{"compound": "sillenite-type Bi₁₂TiO₂₀(100) slab", "system": "outermost layer 2 O, subsurface 4 Bi, from the bulk band edges", "method": "r2SCAN", "conduction band minimum below the vacuum level [eV]": 2.77}
{"compound": "GaN (gallium(III) nitride)", "system": "As-Ga pair (As_N–Gaᵢ)", "method": "r2SCAN", "association energy (As_N⁰ + Gaᵢ³⁺ -> (As_N-Gaᵢ)³⁺, energy released on pairing) [eV]": 0.70, "association energy (As_N⁰ + Gaᵢ⁺ -> (As_N-Gaᵢ)⁺, energy released on pairing) [eV]": 0.75}
{"compound": "Sr2Pt3AuSi4", "space_group": "P-4m2", "system": "(101) surface, ending in AuSi over PtSi", "method": "r2SCAN", "work function φ [eV]": 4.94}
{"compound": "MnGaGe (manganese gallium germanide)", "space_group": "P4/nmm", "system": "(111) surface plane, outermost layer GaGe, subsurface 2 Mn", "method": "r2SCAN", "surface energy σ [J m-2]": 0.93}
{"compound": "β-sodium gallate", "system": "H interstitial (Hᵢ), at the allowed chemical potentials that minimize its formation energy", "method": "r²SCAN with HSE06 band edges", "formation energy (charge +1, Fermi level at VBM) [eV]": -1.76, "formation energy (charge -1, Fermi level at VBM) [eV]": 6.44}
{"compound": "EuRhGe₃ (europium rhodium germanide)", "space_group": "I4mm", "system": "(001) surface plane, outermost layer half a plane of Eu, subsurface Ge and, on the other side, outermost layer half a plane of Eu, subsurface Rh", "method": "r2SCAN", "mean surface excess energy per unit area [J m-2]": 1.37, "mean surface stress (fxx + fyy)/2 (tension positive) [N/m]": 0.6}
{"compound": "BaS2", "space_group": "C2/c", "system": "Cl on S's site", "method": "r²SCAN+rVV10 with HSE06 band edges", "transition level ε(+/0) measured from the VBM [eV]": 1.43, "transition level ε(+/0) measured down from the CBM [eV]": 1.28, "transition level ε(0/-) measured from the VBM [eV]": 1.46, "transition level ε(0/-) measured down from the CBM [eV]": 1.25}
{"compound": "Na₄HgP₂ (sodium mercury phosphide)", "space_group": "R3̄m", "system": "missing Hg atom (v_Hg)", "method": "r²SCAN+rVV10 with HSE06 band edges", "zero-phonon line energy E_ZPL for capture of an electron by the defect with charge +1 [eV]": 0.87, "Franck–Condon relaxation energy on electron trapping by the +1 charge state [eV]": 0.36, "average phonon energy ⟨ħω⟩ for electron trapping at a defect of charge +1 [meV]": 29, "lower bound to the Huang-Rhys S factor for electron capture at a centre in charge state +1": 12.4, "classical ΔEb for nonradiative electron capture at charge +1 [eV]": 0.17, "vertical emission energy for radiative electron capture by the +1 state [eV]": 0.50}
{"compound": "Sr3As4", "space_group": "Fdd2", "system": "(010) surface, ending in SrAs over SrAs2", "method": "r²SCAN+rVV10", "surface energy σ [J m-2]": 0.68}
{"compound": "AuInS (gold indium sulfide)", "space_group": "P2₁/c", "system": "H interstitial (Hᵢ), at the allowed chemical potentials that minimize its formation energy", "method": "r²SCAN with HSE06 band edges", "remark": "further charges may be stable", "formation energy with the Fermi level at midgap [eV]": 1.28}
{"compound": "Cu₂BeSiSe₄", "space_group": "I4̄2m", "system": "Ni-for-Cu substitution (Ni_Cu)", "method": "DD-RSH-CAM", "transition level ε(+/0) measured from the VBM [eV]": 1.27, "transition level ε(+/0) measured down from the CBM [eV]": 0.83}
{"compound": "CuBSe2", "space_group": "Pna21", "system": "B on Se's site, site 4a at 0.11 0.14 0.61, in the growth that favours it most", "method": "r²SCAN with HSE06 band edges", "remark": "further charges may be stable", "formation energy with the Fermi level at midgap [eV]": 2.06}
{"compound": "scheelite-type yttrium tantalate", "system": "Mg-for-Y substitution (Mg_Y)", "method": "HSE06", "transition level ε(+/-) measured from the VBM [eV]": 1.10, "transition level ε(+/-) measured down from the CBM [eV]": 4.96}
{"compound": "thortveitite-type scandium disilicate", "system": "small electron polaron", "method": "r2SCAN", "trapping energy E_trap [eV]": 0.48, "energy level below the conduction band minimum [eV]": 1.47, "structural distortion energy ΔE_dist [eV]": 0.99, "migration barrier [eV]": 0.23}
{"compound": "Y-Zn compound Y₆Zn₂₃", "space_group": "Fm3̄m", "system": "(100) surface plane, outermost layer Y₄Zn₃, subsurface 4 Zn and, on the other side, outermost layer 4 Zn, subsurface 4 Zn and Y", "method": "r2SCAN", "mean surface excess energy per unit area [J m-2]": 1.29, "mean surface stress (fxx + fyy)/2 (tension positive) [N/m]": 1.5}
{"compound": "AgCu₂TaSe₄ (silver copper tantalum selenide)", "space_group": "P4̄2m", "method": "r²SCAN+rVV10 with HSE06 band edges", "remark": "only lower bounds", "p-type Fermi-level pinning energy relative to the valence band maximum [eV]": -0.07, "n-type doping limit below the CBM [eV]": 0.92}